First-principles data

According to r2SCAN, La3Mo2N6 (#139) has a formation energy of -1.26 eV atom⁻¹.
At the r2SCAN+D4 level, the (001) surface of Ta3S2 (I4/mmm) shows a work function Φ of 3.85 eV.
At the r2SCAN+rVV10 level, Sc10In3Te3 (#189) shows a mass density of 5.34 g/cm3, a ΔE vs. competing phases of 29 meV/atom, a cohesive energy per atom of 4.36 eV atom⁻¹ and an electronic DOS g(EF) of 0.49 per eV per atom.
According to r2SCAN, the (112) surface of Ni8Ir2Ge (C2/m) has a γ_surf of 1.99 J/m2.
According to HSE06, CdZn4Te4Se (#44) has a theoretical direct band gap of 1.89 eV, a mass density of 5.52 g/cm3 and a ΔE vs. competing phases of 14 meV/atom.
At the r2SCAN level, La3CdAlS7(10-10) surface (#173) shows an IP of 5.33 eV.
At the r2SCAN+rVV10 level, apatite-type Ba5Re3O15I shows a mean atomic volume of 17.1 A^3/atom.
According to HSE06, Zr2Se3S3 (#6) has a theoretical band-gap energy of 1.36 eV.
According to r2SCAN+rVV10, BaHCl3 (#11) has a magnetic moment per atom of 0.00 Bohr magnetons per atom.
According to r2SCAN, the (001) surface of Cu3In2GaSe6 (C2) has a γ_surf of 0.41 J/m2.
At the r2SCAN level, Hf2GeP (#194) shows a formation energy of -1.04 eV atom⁻¹.
At the DD-r2SCANH with spin-orbit coupling level, sulvanite-type Cu3TaS4 (P-43m) shows an offset of the lowest direct gap above the band gap computed with DD-r²SCANH of 0.53 eV.
According to B3LYP, ZrSn15O32 (#69) has a mass density of 6.65 g/cm3 and a ΔE vs. competing phases of 7 meV/atom.
At the r2SCAN level, the neutral point defect V_O in SrBi2O6 (#162) (oxygen chemical potential at its upper limit) shows a ΔEf of 1.90 eV.
At the r2SCAN level, Ir3Zn8 (#12) shows a compression modulus of 158 GPa.
At the r2SCAN level, Mg2CdZnS4 (#121) shows a mass density of 3.28 g/cm3, a ΔE vs. competing phases of 22 meV/atom and a cohesive energy per atom of 3.49 eV atom⁻¹.
According to r2SCAN, the (112) surface of PuPd2Si2 (I4/mmm) has a work function Φ of 4.08 eV.
According to r2SCAN, Y3S4 (#176) has a mean atomic volume of 28.5 A^3/atom.
According to r2SCAN+rVV10, the (010) surface of Li2In2SiSe6 (Cc) (atoms: as cut, against: water) has an ionization potential (semilocal DFT) of 5.88 eV and an electron affinity Eea calculated with a semilocal XC functional of 3.95 eV.
At the HSE06 level, Ca2ZnTeS2 (#36) shows a theoretical direct band gap of 3.50 eV, a theoretical Eg^SOC of 3.29 eV, a mass density of 3.07 g/cm3 and a ΔE vs. competing phases of 227 meV/atom.
At the r2SCAN level, interstitial C in Y8Si11 (Imm2) shows an Eb of one added C atom of -1.38 eV, a ΔV_rel(C_i) of 8.5 Å³ and a ΔM_tot of the cell on adding one C atom of 0.00 μB.
According to r2SCAN, Hf3GeO8 (I-42m) has a formation energy of a surface O vacancy of 3.46 eV.
At the r2SCAN+D4 level, Bi2GeTe4 (#160) shows a compression modulus of 31 GPa.
At the r2SCAN+rVV10 level, CsIn5S8 (#12) shows a magnetic moment per atom of 0.00 Bohr magnetons per atom.